Calculated properties

non-crystalline In–Ga–Zn oxide with [In]:[Ga]:[Zn] = 2:2:1, O atom (bonded to 1 In, 1 Ga and 1 Zn at 1.87 to 2.15 Å), defect-free, quenched sample 8 | r2SCAN meta-GGA (remark: such values missed their lab check; a learned potential made the glass) | nuclear quadrupole coupling constant C_Q of ¹⁷O 4.98 MHz | asymmetry parameter η of the electric field gradient tensor 0.30
WSi2 (I4/mmm, tetragonal), vacancy-mediated migration of Mg, on Si's site, paired with a vacancy of Si, rich limits set by the pure elements or spontaneous vacancies, ignoring other compounds | RPBE on r²SCAN geometries (remark: the same calculation in r2SCAN missed its lab check; may not be converged with the cell's size; diffusion in real samples may be far faster) | activation energy of diffusion with equilibrium vacancies, W-rich 2.18 eV | activation energy of diffusion with equilibrium vacancies, Si-rich 2.63 eV
alpha-quartz SiO2 (P3_221, trigonal), substitutional C impurity at the O site, charge +1, spin 1/2, about C1 symmetry, nucleus: O with 1 C at 1.38 Å and 1 Si at 1.67 Å, 1.38 Å from the atom with the most spin | PBEsol on HSE06 geometries (remark: this charge is never the stable one) | isotropic hyperfine parameter a for ¹⁷O -7.63 MHz | electron–nuclear dipolar coupling constant T for ¹⁷O (A∥ = A_iso + 2T) -27.2 MHz | quadrupolar coupling constant χ of oxygen-17 -9.57 MHz | net unpaired spin inside the atomic Voronoi polyhedron 0.158 electrons
near-surface diffusion of H deeper into Al/Ni-terminated NiAl(110), the most weakly bound atom of an adsorbed layer of 10.0 H atoms/nm² (7 per cell), with the others left on the surface, from its most stable site on the surface to that up to 2.15 Å deep, no tunneling | rev-vdW-DF2 + harmonic transition-state theory (remark: not checked against measurements) | log₁₀(k/s⁻¹) at 200 °C 2.0 | log₁₀(k/s⁻¹) at 300 °C 3.9 | log₁₀(k/s⁻¹) at 400 °C 5.2
MoOCl adsorbed on Si-terminated hexagonal MoSi2(10-11) | RPBE//rev-vdW-DF2 (remark: the same calculation in rev-vdW-DF2 missed its lab check on binding energies) | ΔG of adsorption at 200 °C and a pressure of 10 Pa, harmonic adsorbate model -2.37 eV | ΔG of adsorption at 300 °C and a pressure of 10 Pa, harmonic adsorbate model -2.07 eV | ΔG of adsorption at 400 °C and a pressure of 10 Pa, harmonic adsorbate model -1.76 eV
gaseous AlCl2(NSi2H6), name: dichloro(disilylamido)aluminium | binary-encounter-Bethe (BEB) theory on Hartree-Fock orbitals with an ωB97M-V threshold (remark: not checked against measurements) | total electron-impact ionization cross section Q_ion(100 eV) 17.1 Å² | total electron-impact ionization cross section Q_ion(200 eV) 13.1 Å² | total electron-impact ionization cross section Q_ion(500 eV) 7.43 Å² | total electron-impact ionization cross section Q_ion(1000 eV) 4.44 Å²
CoAl (Pm-3m, cubic), Cl_i migration | r²SCAN + harmonic transition-state theory (remark: not checked against measurements; run without spin, though r2SCAN would give the crystal moments; the small cell strains the interstitial, raising its energy; the small cell strains the saddle, raising its energy; most of the impurity would be trapped at vacancies, so a measured diffusivity would be lower) | log10 of the diffusion coefficient in m²/s at 100 °C -11.1 | log10 of the diffusion coefficient in m²/s at 400 °C -9.2 | log10 of the diffusion coefficient in m²/s at 800 °C -8.4 | Arrhenius activation energy Ea of diffusion at 400 °C 0.30 eV | base-10 logarithm of the Arrhenius prefactor for diffusion in m²/s at 400 °C -7.0
non-crystalline In–Ga–Zn oxide with [In]:[Ga]:[Zn] = 1:3:2, Zn atom (bonded to 4 O at 1.92 to 2.01 Å), defect-free, quenched sample 4 | r²SCAN with semicore states (remark: such values missed their lab check; a learned potential made the glass) | ⁶⁷Zn NMR quadrupolar coupling parameter C_Q 15.3 MHz
wurtzite GaN, Cu interstitial, charge +1, atom: N with 4 Ga at 1.94 to 2.05 Å and 1 Cu at 2.00 Å, 2.0 Å from the defect | r²SCAN ΔSCF (remark: such values missed their lab check) | ΔBE(N 1s) vs. defect-free bulk 0.56 eV | N 1s initial-state CLS vs. defect-free bulk 0.79 eV | final-state relaxation contribution to the N 1s BE shift from the perfect-lattice value -0.23 eV
O vacancy next to 2 N incorporated in place of 2 O near the interface of an amorphous SiO2 film on amorphous InGaZnO4 in model 2, 0.5 Å into the amorphous InGaZnO4 from interface 2 | HSE06 hybrid DFT (remark: one site in one model; a metastable level; the defect moves or rebonds away from this site; includes a wider rearrangement of the stack; an unsure charge correction; this method missed its lab check) | (+3/+2) charge transition level above the VBM of amorphous InGaZnO4 1.24 eV
bare CoSi2(111) slab whose topmost trilayer is Si–Co–Si, N atom (in N2; bonded to N) of reacted N2O (split into N2 (on Co) and O (on Si)), coverage 0.91 per nm² | r²SCAN on r²SCAN+rVV10 geometries (remark: other products may be lower) | ground-state q_Bader(N) 0.30 e | Bader charge of N with the core hole (hole charge included) -0.63 e | adsorbate's uptake of Bader electrons in response to core ionisation (overstates the charge transfer) 0.98
amorphous InGaZnO4 of low density (5.53 g/cm³), O atom (bonded to 2 In and 2 Zn; 3.41 Å from the defect) at interstitial H (charge +1; as a hydroxyl; nearest metals In at 2.6 Å, In at 2.7 Å, Zn at 2.8 Å, Zn at 3.0 Å and In at 3.1 Å) | LAK on r²SCAN geometries (remark: such values missed their lab check; a learned potential made the glass) | nuclear quadrupole coupling constant C_Q of ¹⁷O -1.17 MHz
slab model of the monoclinic HfO2 (111) surface (P21/c, free-standing, 5 cation layers), with 1 HCl taken up on each face per 49 Å² cell | r²SCAN+rVV10 (remark: the same calculation in HSE06 missed its lab check; sensitive to the arrangement of H; the k-mesh can miss a band edge) | average bulk-referenced IP of the two surfaces 8.13 eV
aqueous C6H21N4³⁺, singlet, protonated at amine N ×3; ligand, in any protonation state: triethylenetetramine | B3LYP-D4/C-PCM with no outer waters | nitrogen–hydrogen bond length for the most positive hydrogen 1.030 angstrom | zero-point energy correction 798.3 kJ mol⁻¹
reaction Cu(C2H5)* → Cu* + C2H5* on Al-terminated θ-CuAl2(001) | rev-vdW-DF2 (remark: this method missed its lab check) | activation energy from the adsorbed reactant 0.36 eV
zincblende SiGe, Si vacancy defect adjacent to a substitutional B impurity at the Ge site, an ordered alloy, charge 0, spin 1/2, about Cs symmetry, nucleus: Si with 4 Ge at 2.40 to 2.41 Å, 6.08 Å from the atom with the most spin, mean of 2 alike | HSE06 hybrid DFT (remark: the isotropic part lacks core polarization) | ²⁹Si Fermi contact term -12.5 MHz | anisotropic HF interaction constant b for ²⁹Si (defined by A∥ = a + 2b) -2.51 MHz
gas-phase reaction Si(iBu)4 → SiH(iBu)3 + Me2C=CH2 | transition-state theory on ωB97M(2)//PBE0-D3(BJ) (remark: not checked against measurements) | common logarithm of the unimolecular rate coefficient in the high-pressure limit (s⁻¹), 200 °C -23.5 | common logarithm of the unimolecular rate coefficient in the high-pressure limit (s⁻¹), 300 °C -16.9 | common logarithm of the unimolecular rate coefficient in the high-pressure limit (s⁻¹), 400 °C -12.2
Sc/Ta co-substituted Hf0.5Zr0.5O2 (monoclinic, P21/c) with cation fractions of 3.12% and 3.12%, respectively, stress-free, one quasi-random Hf15Zr15ScTaO64 cell | r²SCAN+rVV10 | mean Z* of Sc 3.99 e | mean Z* of Hf 5.19 e | mean Z* of Zr 5.26 e | mean Z* of Ta 6.23 e | mean Z* of O -2.61 e
amorphous GaZnO_x (Ga/Zn = 2/1), O atom (bonded to 3 Ga; 2.88 Å from the defect) at an O vacancy holding one H (charge +1; as H on metal; the missing O was bonded to 2 Ga and 2 Zn; nearest metals Ga at 1.8 Å, Zn at 2.1 Å, Ga at 2.4 Å, Zn at 2.6 Å and Ga at 3.4 Å) | HSE06 on r²SCAN geometries (remark: such values missed their lab check; a learned potential made the glass) | nuclear quadrupole coupling constant C_Q of ¹⁷O 6.35 MHz
an adlayer of CN on Al-terminated Al3Ta(110), 1.4 nm² cell | rev-vdW-DF2 (remark: not checked against measurements) | average formation energy per adsorbate at a coverage of 0.7 nm⁻², relative to gas-phase CH4, NH3 and H2 2.27 eV
NH2/NH-terminated amorphous Si3N4 (4.3 NH2/nm², 4.3 NH/nm²), reaction N-H* + CoCp2 → N-Co(C5H5)* + CpH (CoCp2 = bis(cyclopentadienyl)cobalt), 1.16 nm² cell, gas at 10 Pa | transition-state theory on r²SCAN+rVV10 (remark: this method missed its lab check on sticking probabilities; a lower path may exist; a spin crossing wasn't calculated; its edge-sharing tetrahedra may be unusually reactive; its electronic state is in doubt; one patch of a glass that a learned potential made; the slab has a lower form) | log₁₀ of the net reaction rate per surface site (s⁻¹) at 150 °C, side reactions ignored -10.4 | log₁₀ of the net reaction rate per surface site (s⁻¹) at 250 °C, side reactions ignored -8.1 | log₁₀ of the net reaction rate per surface site (s⁻¹) at 350 °C, side reactions ignored -7.0 | log₁₀ of the net reaction rate per surface site (s⁻¹) at 450 °C, side reactions ignored -6.1
reaction Hf(NH2)Cl3* + H* → Hf(NH2)Cl2* + HCl* on the Hf/N-terminated HfN(100) surface | harmonic transition-state theory on rev-vdW-DF2 (remark: this method missed its lab check on barriers; the program warned about an electronic state; freeing the products takes more than this barrier; a much lower path may exist; probably too high; only an estimate, as no saddle converged; a reactant or product has no intact minimum) | log10 of the forward rate coefficient in s⁻¹ per surface site at 200 °C, for unit coverages of the reactants -17.7 | log10 of the forward rate coefficient in s⁻¹ per surface site at 300 °C, for unit coverages of the reactants -12.0 | log10 of the forward rate coefficient in s⁻¹ per surface site at 400 °C, for unit coverages of the reactants -8.0
amorphous Al2O3 with 7.2 OH per nm², reaction O-H* + Mo(NMe2)4 → O-Mo(NMe2)3* + HNMe2 (Mo(NMe2)4 = tetrakis(dimethylamido)molybdenum) at a full inhibitor layer of (dimethylamino)trimethylsilane (bound by SiMe3(NMe2) + H* → SiC3H9* + C2H7N; 2.7 per nm²), 1.11 nm² cell, gas at 10 Pa | transition-state theory on optB88-vdW//r²SCAN+rVV10 (remark: not checked against measurements; one patch of a glass that a learned potential made; the slab has a lower form; with estimated vibrations) | log₁₀ of the net reaction rate per surface site (s⁻¹) at 150 °C, side reactions ignored -24.2 | log₁₀ of the net reaction rate per surface site (s⁻¹) at 250 °C, side reactions ignored -20.6 | log₁₀ of the net reaction rate per surface site (s⁻¹) at 350 °C, side reactions ignored -18.1
an O vacancy with added N near the interface of amorphous Al2O3 on amorphous InGa3Zn2O8, 5.2 Å into the amorphous Al2O3 from interface 1 | HSE06 hybrid DFT (remark: one site in one model) | net spin magnetic moment in charge state +1 0.00 μB | shortest bond length of the N atom, to O, charge state +1 1.56 angstrom | IAO partial charge on N (charge state +1) -0.64 e
InGaZnO4 (R3m) with Sn on 4% of the In sites (4.9×10²⁰ cm⁻³), crystal with Ga and Zn in separate layers, periodic array of neutral dopants, at the undoped r2SCAN lattice, no spin-orbit coupling | TASK on r²SCAN geometries (remark: not checked against measurements) | Fermi level relative to the conduction band minimum in the rigid-band model of the undoped host with the same number of electrons 0.714 eV | rigid-band DOS at EF of the host at the same n-type carrier concentration 1.2e+21 per eV per cm³
NbCl adsorbed on Si-terminated NbSi2(10-12) | RPBE//rev-vdW-DF2 (remark: the same calculation in rev-vdW-DF2 missed its lab check) | formation energy w.r.t. Nb(s) + HCl(g) + H2(g) -1.89 eV
Si–O bond scission in aqueous SiF3-OSi(OH)3, a molecular model of SiO2, by H2O with the aid of H2SO4, 3 further explicit waters, etchant at 1 mol/L, its parts already together, associative path | ωB97M-V/C-PCM//B3LYP-D4 (remark: this method missed its lab check; the change with temperature is unreliable) | decadic logarithm of the Eyring–Polanyi rate per bond in s⁻¹ at 80 °C with the pre-formed etchant complex at 1 mol dm⁻³ 1.7 | decadic logarithm of the Eyring–Polanyi rate per bond in s⁻¹ at 160 °C with the pre-formed etchant complex at 1 mol dm⁻³ 1.9
hexagonal close-packed Ru, Ir on a lattice site | r2SCAN meta-GGA (remark: the same calculation in PBEsol missed its lab check) | lowest eigenvalue of the elastic dipole tensor (positive for lattice expansion) 1.3 eV | P2, elastic dipole tensor eigenvalue with P1 ≤ P2 ≤ P3 (positive for expansion) 1.3 eV | largest principal value of the elastic dipole tensor (positive for lattice expansion) 1.6 eV
amorphous InZnO_x (In/Zn = 2/1), O atom (bonded to 3 In and 1 Zn; 3.95 Å from the defect) at interstitial H (charge +1; as a hydroxyl; nearest metals In at 2.6 Å, In at 2.6 Å, Zn at 2.7 Å, Zn at 2.8 Å and Zn at 3.0 Å) | LAK on r²SCAN geometries (remark: such values missed their lab check; a learned potential made the glass; includes a lasting rearrangement of the glass; the sign means little, as η is near 1) | nuclear quadrupole coupling constant C_Q of ¹⁷O 0.98 MHz
non-crystalline In–Ga–Zn oxide with [In]:[Ga]:[Zn] = 1:2:1, O atom (bonded to 2 In and 2 Ga; 3.22 Å from the defect) at an O vacancy (charge 0; the missing O was bonded to 3 In; nearest metals In at 1.8 Å, In at 2.0 Å, In at 2.6 Å, Ga at 3.4 Å and Ga at 4.0 Å) | r2SCAN meta-GGA (remark: such values missed their lab check; a learned potential made the glass; includes a lasting rearrangement of the glass) | nuclear quadrupole coupling constant C_Q of ¹⁷O -3.03 MHz | asymmetry parameter η of the electric field gradient tensor 0.63
reaction Rh(acac)3* + H* → Rh(acac)2* + Hacac* on Rh(111) precovered with 5.1 H per nm², 1.57 nm² cell, Hacac: acetylacetone (enol), acac: acetylacetonate | rev-vdW-DF2 (remark: this method missed its lab check on clean surfaces' barriers; the barrier may be too low, as DFT didn't follow the whole path; DFT didn't follow the whole path) | ETS − EIS, with the reactants adsorbed separately as the initial state 1.48 eV
the reaction Ti(NH2)I4* → Ti(NH2)I3* + I* on N/Ti-terminated TiN(100) | rev-vdW-DF2 (remark: this method missed its lab check) | activation energy from the adsorbed reactant 0.29 eV